formula	case	theory	remark	result
gaseous ReBr3	name: rhenium tribromide	r²SCAN-D4//ωB97X-D3(BJ)	-	ΔE$_{elec}$(triplet − quintet) 0.35 eV
HBr adsorbate on non-crystalline HfO$_{2}$ with an areal density of 6.7 OH groups per nm²	coverage 0.84 per nm², reacted: split into Br (unbound) and H (on O), 1 Br-H bond opened	rev-vdW-DF2//r²SCAN+rVV10	not checked against measurements; one small patch, and a learned potential made the glass; other products may be lower	ΔE$_{ads}$, reactive, from the gas phase (exothermic < 0) -1.29 eV
low quartz (SiO$_{2}$)	nitrogen-vacancy pair (NO–VO), minimum-energy configuration at every charge state	HSE06	not checked against measurements	minimum principal component of the elastic dipole tensor, charge state -1, Fermi level at the valence band maximum (positive for expansion) -6.1 eV; middle eigenvalue of the elastic dipole tensor, charge state -1, E$_{F}$ at the valence band maximum (positive for lattice expansion) -0.1 eV; largest eigenvalue of the defect force-dipole tensor at charge -1, with the Fermi level at the valence band edge (positive when the defect expands the lattice) 4.1 eV
C-doped Σ7 (321)[$\bar{1}$11] symmetric tilt grain boundary of fcc Ir	interstitial segregant, 1.21 atoms/nm² of boundary	LAK + Landauer transport	the same calculation in r2SCAN missed its lab check on pure metals' clean boundaries; may not be converged	solute-induced increase in specific grain boundary resistance -0.079 fΩ m²; ASR (area-specific resistance) 0.738 fΩ m²; electron reflection coefficient R (mean) 59.2 %; G/A (Landauer) 0.8030 ×10¹⁵ S/m²